First-principles data

When the reaction Al(CH3)3* → Al vacancy + Al(CH3)3(g) at a top Al atom (originally bonded to 5 F) on non-crystalline AlF3 (cell area 1.39 nm²) is calculated with HSE06-D3(BJ)//r²SCAN+rVV10 (remark: not checked against measurements; a state may be metastable; one site of one small amorphous model), the desorption energy of the etch product is 2.03 eV.
When the reaction Hf(acac)2* + 2 F* → Hf vacancy + HfF2(acac)2(g) at a top Hf atom (originally bonded to 6 F) on amorphous HfF4 (1.39 nm² cell) is calculated with rev-vdW-DF2//r²SCAN+rVV10 (remark: not checked against measurements; a state may be metastable; one site of one small amorphous model), the desorption energy of the etch product is 2.74 eV.
We ran r²SCAN+rVV10 on the reaction Ga(acac)2* + F* → Ga vacancy + GaF(acac)2(g) at a top Ga atom (originally bonded to 5 F) on amorphous GaF3 (1.39 nm² cell) (remark: not checked against measurements; a state may be metastable; one site of one small amorphous model) and found that its desorption energy of the etch product is 3.26 eV.
When the reaction YCl3(NH3)* + 3 H* (on O) → Y vacancy holding 3 H + YCl3(NH3)(g) at a top Y atom (originally bonded to 5 O) on pristine bixbyite Y2O3(111) surface (cell area 1.94 nm²) is calculated with rev-vdW-DF2//r²SCAN+rVV10 (remark: not checked against measurements; a state may be metastable), the desorption energy of the etch product is 5.09 eV.
We ran HSE06-D3(BJ)//r²SCAN+rVV10 on the reaction Hf(acac)3* + F* → Hf vacancy + HfF(acac)3(g) at a top Hf atom (originally bonded to already come out onto the surface, 6.3 Å from its site, and has 6 F) on fluorine-terminated m-HfO2(-111) with a F surface density of 18.3 nm⁻² (rebuilt surface structure, A_cell = 1.31 nm²) (remark: not checked against measurements; crowded by its periodic images; the surface has many rebuilt forms, and lower ones may exist; the surface is metastable, as it has a lower form) and found that its desorption energy of the etch product is 4.45 eV.
We ran r²SCAN+rVV10 on the reaction Al(CH3)* + 2 F* → Al vacancy + AlF2(CH3)(g) at a top Al atom (originally bonded to 2 O and 2 F) on amorphous Al2O3 with 7.2 F per nm² (1.11 nm² cell) (remark: not checked against measurements; one patch of a glass that a learned potential made; the surface is metastable, as it has a lower form) and found that its desorption energy of the etch product is 3.18 eV.
When the reaction Sr(OCH3)* + F* → Sr vacancy + SrF(OCH3)(g) at a top Sr atom (originally bonded to 7 F) on SrF2 (111) (cell area 1.29 nm²) is calculated with HSE06-D3(BJ)//r²SCAN+rVV10 (remark: not checked against measurements), the desorption energy of the etch product is 6.54 eV.
We ran r²SCAN+rVV10 on the reaction Hf(C2H5)* + 3 F* → Hf vacancy + HfF3(C2H5)(g) at a top Hf atom (originally bonded to 5 F and 1 O) on amorphous HfO2 with 6.7 F per nm² (1.19 nm² cell) (remark: not checked against measurements; one patch of a glass that a learned potential made; the surface is metastable, as it has a lower form) and found that its desorption energy of the etch product is 4.30 eV.
We ran HSE06-D3(BJ)//r²SCAN+rVV10 on the reaction Co(CH3CN)2* + 2 Cl* → Co vacancy + CoCl2(CH3CN)2(g) at a top Co atom (originally bonded to 5 Cl) on CoCl2 (10-14) (cell area 1.49 nm²) (remark: not checked against measurements) and found that its desorption energy of the etch product is 2.58 eV.
We ran RPBE//r²SCAN+rVV10 on the reaction Sn(hfac)2* + 2 F* → Sn vacancy + SnF2(hfac)2(g) at a top Sn atom (originally bonded to 6 F) on SnF4(001) (1.65 nm² cell) (remark: not checked against measurements) and found that its desorption energy of the etch product is -0.01 eV.
When the reaction Co(PF3)3* → Co(PF3)3(g) at the added Co atom (originally bonded to 3 Co) on Co(0001) + adatom (cell area 1.31 nm²) is calculated with RPBE//r²SCAN+rVV10 (remark: not checked against measurements; a state may be metastable), the desorption energy of the etch product is 1.78 eV.
We ran rev-vdW-DF2//r²SCAN+rVV10 on the reaction Ga(acac)3* → Ga vacancy + Ga(acac)3(g) at a top Ga atom (originally bonded to 3 F and 2 O) on F-terminated β-Ga2O3(010) (11.6 F/nm²) (cell area 1.37 nm²) (remark: not checked against measurements; a state may be metastable; crowded by its periodic images; the surface is metastable, as it has a lower form) and found that its desorption energy of the etch product is 3.27 eV.
When the reaction Ru(CO)5* → Ru(CO)5(g) at the added Ru atom (originally bonded to 3 Ru) on Ru(0001) with an adatom (1.57 nm² cell) is calculated with r²SCAN+rVV10 (remark: not checked against measurements; a state may be metastable; its electronic state is in doubt), the desorption energy of the etch product is 3.51 eV.
When the reaction Mn(acac)2* → Mn vacancy + Mn(acac)2(g) at a top Mn atom (originally bonded to 5 Cl) on MnCl2 (10-14) (cell area 1.58 nm²) is calculated with ωB97M-V//r²SCAN+rVV10 (remark: not checked against measurements), the desorption energy of the etch product is 2.70 eV.
When the reaction Hf(OCH3)3* + F* → Hf vacancy + HfF(OCH3)3(g) at a top Hf atom (originally bonded to 6 F) on HfF4(100) (1.52 nm² cell) is calculated with ωB97M-V//r²SCAN+rVV10 (remark: not checked against measurements; a state may be metastable), the desorption energy of the etch product is 4.40 eV.
When the reaction Zn(tfac)2* + 2 H* (on O) → Zn vacancy holding 2 H + Zn(tfac)2(g) (tfac = trifluoroacetylacetonate) at a top Zn atom (originally bonded to 3 O) on clean wurtzite ZnO(10-10) surface (cell area 1.34 nm²) is calculated with ωB97M-V//r²SCAN+rVV10 (remark: not checked against measurements; a state may be metastable; crowded by its periodic images), the desorption energy of the etch product is 3.32 eV.
We ran ωB97M-V//r²SCAN+rVV10 on the reaction Y(C2H5)2* + F* → Y vacancy + YF(C2H5)2(g) at a top Y atom (originally bonded to 8 F) on YF3 (010) (cell area 1.66 nm²) (remark: not checked against measurements) and found that its desorption energy of the etch product is 6.22 eV.
We ran ωB97M-V//r²SCAN+rVV10 on the reaction La(CH3COO)* + 2 F* → La vacancy + LaF2(CH3COO)(g) at a top La atom (originally bonded to 9 F) on LaF3 (0001) (cell area 1.33 nm²) (remark: not checked against measurements) and found that its desorption energy of the etch product is 6.36 eV.
We ran rev-vdW-DF2//r²SCAN+rVV10 on the reaction Al(acac)3* → Al vacancy + Al(acac)3(g) at a top Al atom (originally bonded to 4 F and 2 O) on non-crystalline AlOF (rebuilt surface structure, A_cell = 1.39 nm²) (remark: not checked against measurements; a state may be metastable; crowded by its periodic images; one site of one small amorphous model) and found that its desorption energy of the etch product is 2.61 eV.
We ran RPBE//r²SCAN+rVV10 on the reaction Cu(NMe2)* → Cu vacancy + Cu(NMe2)(g) at a top Cu atom (originally bonded to 3 I) on CuI (110) (cell area 1.52 nm²) (remark: not checked against measurements; includes a rearrangement of the surface; the vacancy's form may be peculiar to r2SCAN+rVV10) and found that its desorption energy of the etch product is 1.82 eV.
We ran RPBE//r²SCAN+rVV10 on the reaction Li(acac)* → Li vacancy + Li(acac)(g) at a top Li atom (originally bonded to 5 F) on LiF (100) (cell area 1.18 nm²) (remark: not checked against measurements) and found that its desorption energy of the etch product is 1.21 eV.
When the reaction Sc(Me2amd)2* + F* → Sc vacancy + ScF(Me2amd)2(g) (Me2amd = N,N'-dimethylacetamidinate) at a top Sc atom (originally bonded to 5 F) on 5-coordinated surface site of ScF3 (100) (cell area 1.62 nm²) is calculated with HSE06-D3(BJ)//r²SCAN+rVV10 (remark: not checked against measurements; a state may be metastable; crowded by its periodic images; the vacancy's form may be peculiar to r2SCAN+rVV10), the desorption energy of the etch product is 4.90 eV.
We ran rev-vdW-DF2//r²SCAN+rVV10 on the reaction MgH2* → Mg vacancy + MgH2(g) at a top Mg atom (originally bonded to 5 Cl) on MgCl2 (10-14) (cell area 1.56 nm²) (remark: not checked against measurements) and found that its desorption energy of the etch product is 2.44 eV.
We ran ωB97M-V//r²SCAN+rVV10 on the reaction Zr(NH2)3* + F* → Zr vacancy + ZrF(NH2)3(g) at a top Zr atom (originally bonded to 6 F) on β-ZrF4(100) surface (cell area 1.54 nm²) (remark: not checked against measurements; a state may be metastable) and found that its desorption energy of the etch product is 4.51 eV.
We ran HSE06-D3(BJ)//r²SCAN+rVV10 on the reaction ZnCl2* → ZnCl2(g) at the added Zn atom (originally bonded to 5 F) on (110) ZnF2 with one additional ZnF2 unit (cell area 1.65 nm²) (remark: not checked against measurements) and found that its desorption energy of the etch product is 1.68 eV.
We ran r²SCAN+rVV10 on the reaction Ti(CH3)4* → Ti vacancy + Ti(CH3)4(g) at a top Ti atom (originally bonded to 4 O and 2 F) on (101) facet of anatase TiO2, fluorinated with 10.3 F per nm² (cell area 1.16 nm²) (remark: not checked against measurements; a state may be metastable) and found that its desorption energy of the etch product is 1.96 eV.
When the reaction InCl3(N2H4)2* + 3 H* (on O) → In vacancy holding 3 H + InCl3(N2H4)2(g) at a top In atom (originally bonded to 5 O) on pristine bixbyite In2O3(111) surface (cell area 1.78 nm²) is calculated with HSE06-D3(BJ)//r²SCAN+rVV10 (remark: not checked against measurements; a state may be metastable), the desorption energy of the etch product is 3.47 eV.
We ran r²SCAN+rVV10 on the reaction Sn(hfac)3* + F* → Sn vacancy + SnF(hfac)3(g) at a top Sn atom (originally bonded to 5 O and 1 F) on SnO2(110) (rutile, fluorinated, F coverage 9.3 nm⁻²) (cell area 1.29 nm²) (remark: not checked against measurements; a state may be metastable; crowded by its periodic images; sensitive to the slab's thickness) and found that its desorption energy of the etch product is 3.37 eV.